Q: What does r2SCAN+D3(BJ) give for BiLuO2(11-20) [R-3m] (6.8 Å thick)?
A: The electron affinity is 2.63 eV.

Task: estimate the optB88-vdW result for a (010) film of KCNS (thickness ≈ 13 Å, Te substituted for the outermost S).
Answer: electron affinity 2.09 eV